DFT results

Within harmonic transition-state theory on rev-vdW-DF2, the elementary step Al(CH3)3* → Al(CH3)2* + CH3* on Mo(321) at an Br precoverage of 6.3 nm⁻² (1.11 nm² cell) (remark: this method missed its lab check on clean surfaces' barriers; an adsorbed state may be short-lived; may be too fast, as any rise to the separated fragments isn't counted) is found to have a log10 kf(200 °C) in s⁻¹ of 11.4, a log10 kf(300 °C) in s⁻¹ of 11.8 and a log10 kf(400 °C) in s⁻¹ of 12.0.
Within harmonic transition-state theory on RPBE//rev-vdW-DF2, the elementary step N2O* ⟶ NO* + N* on a Ru(0001) surface precovered with 1,5-cyclooctadiene at 1.3 nm⁻² (1.59 nm² cell, cod: 1,5-cyclooctadiene) is found to have a log10 kf(200 °C) in s⁻¹ of 11.8, a log10 kf(300 °C) in s⁻¹ of 12.0, a log10 kf(400 °C) in s⁻¹ of 12.2, a 300 °C reverse rate constant per site at unit coverages, log10(k/s⁻¹) of -7.9 and a log10 of the reactive sticking coefficient at 300 °C, neglecting site blocking by the layer of -3.1.
Within harmonic transition-state theory on rev-vdW-DF2, CH3CH2I(ads) → CH2CH2I(ads) + H(ads) on Rh(111) at a CH2CHCH2 precoverage of 3.0 nm⁻² (1.01 nm² cell) (remark: this method missed its lab check on clean surfaces' barriers) is found to have a log10 kf(200 °C) in s⁻¹ of 2.1, a log10 kf(300 °C) in s⁻¹ of 3.7 and a log10 kf(400 °C) in s⁻¹ of 4.9.
Within harmonic transition-state theory on optB88-vdW//rev-vdW-DF2, CH3CH2CH2(ads) → CH3CHCH2(ads) + H(ads) on the Ir(100) surface (remark: the same calculation in rev-vdW-DF2 missed its lab check on barriers) is found to have a log10 kf(200 °C) in s⁻¹ of 10.5, a log10 kf(300 °C) in s⁻¹ of 10.8, a log10 kf(400 °C) in s⁻¹ of 11.1 and a 300 °C reverse rate constant per site at unit coverages, log10(k/s⁻¹) of 5.2.
the reaction Al(N(CH3)2)3* → Al(N(CH3)2)2* + N(CH3)2* on Al-terminated RuAl(100) precovered with 3.1 N(CH3)2 per nm² (1.61 nm² cell) was studied in harmonic transition-state theory on rev-vdW-DF2 (remark: this method missed its lab check on clean surfaces' barriers; the layer rearranges into a higher form than its reference, and a lower one may exist; the search may have missed a lower arrangement of the layer; may be too fast, as any rise to the separated fragments isn't counted), where its log10 kf(200 °C) in s⁻¹ equals 4.3, its log10 kf(300 °C) in s⁻¹ equals 5.8 and its log10 kf(400 °C) in s⁻¹ equals 6.9.